When the reaction O-H* + ZnEt2 → O-ZnEt* + C2H6 (first ligand exchange) on hydroxylated (-111) surface of monoclinic HfO2, bearing 2.3 terminal and 2.3 bridging OH groups per square nanometre (1.31 nm² surface cell) is calculated with transition-state theory on r²SCAN+rVV10 (remark: this method missed its lab check on barriers; a higher saddle may lie on the way), the log10 of the rate constant of crossing the barrier in s⁻¹ (from the adsorbed state, 100 °C) is 0.6, the log10 of the rate constant of crossing the barrier in s⁻¹ (from the adsorbed state, 200 °C) is 3.3, the log10 of the rate constant of crossing the barrier in s⁻¹ (from the adsorbed state, 300 °C) is 5.0 and the log10 of the rate constant of crossing the barrier in s⁻¹ (from the adsorbed state, 400 °C) is 6.2.
When a free-standing (001) slab of polar orthorhombic (Pca21) Hf0.5Zr0.5O2 with 6 cation layers (polar axis along c, alternating Hf/Zr layers, uptake of 2 HF per 26 Å² on each face, face polarity labels taken from the as-cut slab) is calculated with LDA on r²SCAN+rVV10 geometries (remark: not checked against measurements; the film left that phase as it relaxed, and what it became depends on the search; rough, as the bare film leaves this phase), the energy change from the bare film (per HF taken up, negative if favorable) is -2.637 eV.
When Rh [Fm-3m] ((111) top surface, current in that plane and perpendicular to [10-1], single crystal with fully diffuse surfaces) is calculated with r²SCAN + a Boltzmann size-effect model (remark: not checked against measurements), the square-wire resistivity at 295 K (5 nm wide) is 10.8 μΩ cm, the square-wire resistivity at 295 K (10 nm wide) is 7.52 μΩ cm and the square-wire resistivity at 295 K (20 nm wide) is 5.92 μΩ cm.
When PH3 adsorbed on amorphous Si3N4 with 4.3 NH2 and 4.3 NH per nm² (1.16 nm² cell) is calculated with transition-state theory on HSE06-D3(BJ)//r²SCAN+rVV10 (remark: not checked against measurements; one patch of a glass that a learned potential made; the slab has a lower form), the Arrhenius activation energy of molecular desorption (250 °C) is 0.32 eV, the log10 of the rate constant of molecular desorption in s⁻¹ (150 °C) is 11.1, the log10 of the rate constant of molecular desorption in s⁻¹ (250 °C) is 11.8, the log10 of the rate constant of molecular desorption in s⁻¹ (350 °C) is 12.3 and the log10 of the rate constant of molecular desorption in s⁻¹ (450 °C) is 12.6.
We ran r²SCAN+rVV10 on the reaction H2O(g) → OH* + H* (dissociative adsorption) at the two atoms of one dimer (bare Si and bare Si) on Cl-terminated Si(001)-2×1 (except at the reaction site) (2.36 nm² supercell) (remark: its k-points omit Γ, so the gap may be too wide) and found that its computed gap of the thin slab with its surface states (before the step) is 1.16 eV, its computed gap of the thin slab with its surface states (at the transition state) is 1.71 eV and its computed gap of the thin slab with its surface states (with the products adsorbed) is 1.83 eV.
When a free-standing (101) slab of polar orthorhombic (Pca21) ZrO2 with 8 cation layers (P ∥ c, 3 HCl(ads) per face, 37 Å² cell) is calculated with r²SCAN+rVV10 (remark: the same calculation in HSE06 missed its lab check; it may have no barrier to the lower form; sensitive to the arrangement of H; only metastable; the k-mesh can miss a band edge), the ionisation energy (from the bulk band edge, polarization's positive face) is 8.62 eV and the ionisation energy (from the bulk band edge, polarization's negative face) is 8.99 eV.
When B on C's site next to a vacancy of C in C [Fd-3m] (charge 0, spin 1/2, about Cs symmetry, nucleus: C with 3 C at 1.49 to 1.51 Å, with the most spin, mean of 2 alike) is calculated with PBEsol on HSE06 geometries (remark: may be spin-contaminated), the isotropic ¹³C hyperfine coupling a is 144 MHz, the axial ¹³C hyperfine coupling b (A∥ = a + 2b) is 42.7 MHz and the net spin on the atom (in its Voronoi cell) is 0.398 electrons.
When gaseous Ir(SiH2Cl)Cl2 is calculated with r²SCAN-D4//ωB97X-D3(BJ) (remark: the singlet is spin-contaminated, so the true gap may be twice this; strong spin-orbit coupling is left out), the energy of the singlet relative to the triplet is 22.6 kJ/mol.
We ran PBE0-D3(BJ)/SMD//B3LYP-D4 on H2F3⁻-induced Ge–Ge cleavage of GeH2(GeH3)-GeH3 in water (cluster model for Ge) (explicit solvation by 3 extra waters, 1 molar etchant, direct channel, not via an adduct) (remark: this method missed its lab check; ωB97M-V's barriers for Ge and SiGe are far above those from measured etch rates) and found that its Gibbs energy barrier at 25 °C (largest rise from the reactants or any minimum reached first) is 155.6 kJ/mol and its log10 of the Eyring rate per bond in s⁻¹ (25 °C, 1 mol/L of etchant) is -14.5.
We ran HISS on an O vacancy with added H near the interface of amorphous HfO2 on monolayer WSe2 (2.0 Å deep in a-HfO2, measured from interface 1) (remark: one site in one model; the passivant doesn't stay bonded at the defect; a nearby site is lower; a lower state of another sort isn't counted; includes a wider rearrangement of the stack; an unsure charge correction; the same calculation in HSE06 missed its lab check) and found that its transition level above valence band of monolayer WSe2 (+3/+1) is 0.96 eV.
When the gas-phase reaction [Y(NH2)3]2 → 2 Y(NH2)3 is calculated with a collision-limit estimate on ωB97M-V//PBE0-D3(BJ) (remark: not checked against measurements), the log10 of an upper bound on the high-pressure rate constant in s⁻¹ (200 °C) is -9.9, the log10 of an upper bound on the high-pressure rate constant in s⁻¹ (300 °C) is -4.7 and the log10 of an upper bound on the high-pressure rate constant in s⁻¹ (400 °C) is -1.0.
We ran rev-vdW-DF2 on MoO2Cl2 bound to the (001) face of β-Mo2N terminated by both molybdenum and nitrogen and found that its shortest bond from adsorbate Mo to surface Mo is 2.71 Å, its shortest bond from adsorbate Cl to surface Mo is 2.47 Å, its shortest bond from adsorbate O to surface Mo is 1.98 Å, its Mo-Cl bond length within the adsorbate is 2.52 Å and its longest Mo-O bond length within the adsorbate is 1.85 Å.
We ran ωB97M-V//ωB97X-D3(BJ) on the oxidative addition reaction Co(CH2CHCH2)(CO)2 + H2 → CoH2(CH2CHCH2)(CO)2 in the gas phase and found that its Eckart tunneling factor at the highest transition state (100 °C) is 1, its Eckart tunneling factor at the highest transition state (200 °C) is 1, its Eckart tunneling factor at the highest transition state (300 °C) is 1 and its Eckart tunneling factor at the highest transition state (400 °C) is 1.
When TiCl3 adsorbed on Si-terminated TiSi2(111) (Strukturbericht C54) is calculated with detailed balance with unit sticking on rev-vdW-DF2 (remark: this method missed its lab check on binding energies), the log10 of the desorption rate constant in s⁻¹ (200 °C) is -3.0, the log10 of the desorption rate constant in s⁻¹ (300 °C) is 0.4 and the log10 of the desorption rate constant in s⁻¹ (400 °C) is 2.8.
We ran r²SCAN on r²SCAN+rVV10 geometries on reacted atomic F (bonded to the surface, from which CH3 came loose) on CH3-functionalized a-SiO2 with 4.1 Si-CH3 sites per nm² (coverage 0.69 × 10¹⁴ cm⁻²) (remark: one small patch, and a learned potential made the glass; other products may be lower) and found that its shift of the vacuum level by the adsorbate (relative to the adsorbate-free surface) is 0.26 eV.
When thermal (plasma-free) ALD of Mo on Mo(110), MoOF4 + B2H6 chemistry (doses: 10 Pa for 2 s then 100 Pa for 10 s, with 5 s purges) is calculated with a mean-field microkinetic model on rev-vdW-DF2 (worse than guessing on published processes) (remark: this model missed its lab check; saturation is unsure, as dense layers rebuild the surface; no growth of Mo, with solid B6O favoured; that may be false, as this functional puts deposition too far uphill), the net Mo growth per cycle (300 °C) is 0.00 atoms/nm².
We ran r²SCAN on an unsupported Ø 0.63 nm nanowire with [2-1-10] axial orientation, made of hexagonal Os [P63/mmc] (periodic cell containing 6 atoms) (remark: its moments are unsure; another spin state competes) and found that its density of states at the Fermi level is 1.01 states/(eV atom).
We ran r²SCAN+rVV10//rev-vdW-DF2 on the reaction H2* → 2 H* on Si-terminated CoSi2(111) precovered with 2.0 Co(Cp) per nm² (surface cell area 1.49 nm²) (remark: the same calculation in rev-vdW-DF2 missed its lab check on clean surfaces' barriers) and found that its activation barrier from the adsorbed reactant is 0.93 eV, its reverse activation barrier from the separately adsorbed products is 1.67 eV and its energy of the transition state relative to the gas-phase reactant is 0.85 eV.
We ran r²SCAN+rVV10 on one H2O molecule in hydrogenated amorphous carbon (a-C:H) with 36% H (modelled as C96H54) (at one cell's lowest site, centred 2.35 Å from the nearest atom of the undisturbed glass, closest contact H to H 1.95 Å, at rest) (remark: the glass is a bond-switching model; for the intact gas, which may also react with the glass) and found that its harmonic wavenumber of the guest with the glass held still (highest mode) is 3820 cm-1, its harmonic wavenumber of the guest with the glass held still (2nd highest mode) is 3710 cm-1, its harmonic wavenumber of the guest with the glass held still (3rd highest mode) is 1600 cm-1, its harmonic wavenumber of the guest with the glass held still (4th highest mode) is 280 cm-1, its harmonic wavenumber of the guest with the glass held still (5th highest mode) is 250 cm-1 and its harmonic wavenumber of the guest with the glass held still (6th highest mode) is 240 cm-1.
When the reaction SiMe(NMe2)3 → SiMe(NMe2)2* + NMe2* (SiMe(NMe2)3 = tris(dimethylamino)(methyl)silane) on clean copper (111) surface (A = 0.88 nm², P = 10 Pa) is calculated with transition-state theory on optB88-vdW//r²SCAN+rVV10 (remark: r2SCAN+rVV10 missed its lab check on sticking probabilities; crowded by its periodic images; the product can fall back, so it assumes a further step that takes 1 s; with estimated vibrations), the log10 of the net rate per site in s⁻¹, ignoring competing reactions (150 °C) is -11.3, the log10 of the net rate per site in s⁻¹, ignoring competing reactions (250 °C) is -11.8, the log10 of the net rate per site in s⁻¹, ignoring competing reactions (350 °C) is -12.2 and the log10 of the net rate per site in s⁻¹, ignoring competing reactions (450 °C) is -12.5.
We ran HSE06 (relaxed in HSE06) on oxygen interstitial (O_i) in low-density amorphous InGaZnO4, density 5.24 g/cc (at a site where it rests at charge 0 as a peroxide ion, with O bonded to Ga at 1.93 Å, In at 2.28 Å, and O bonded to Zn at 1.96 Å, In at 2.22 Å, Fermi level at the conduction band minimum, against ½O2) (remark: a learned potential made the glass; not checked against measurements, and a related check on crystals missed; one site in one model) and found that its formation energy (charge 0) is 1.10 eV and its formation energy (charge -2) is -0.73 eV.
We ran GGA-PBEsol on cubic Pt3In7 intermetallic [Im-3m] (r2SCAN-optimized geometry) and found that its mean Fermi velocity is 8.95 ×10⁵ m/s.
We ran r²SCAN + defect scattering theory on Cl_i in tetragonal platinum silicide Pt2Si [I4/mmm] (remark: not checked against measurements; a host atom left its site as it relaxed; may depend on the cell's size; spin-orbit coupling would change it) and found that its residual resistivity in the dilute limit (averaged over directions) is 22.6 μΩ cm per at.%, its residual resistivity in the dilute limit (along a) is 26.4 μΩ cm per at.% and its residual resistivity in the dilute limit (along c) is 15.1 μΩ cm per at.%.
When a-HfO2/a-InGaZnO4 interface with a nearby oxygen vacancy (2.6 Å into the amorphous InGaZnO4 from interface 2, total charge 0, reaction: the O vacancy + H2 → 2 H on its cations) is calculated with HISS (remark: one path at one site in one model; not checked against measurements), the forward barrier is 0.62 eV, the reverse barrier is 1.36 eV and the reaction energy (final less initial state) is -0.74 eV.